Hg7S5Se2 (R3m) by Stillinger-Weber (force field) -> bulk modulus 63 GPa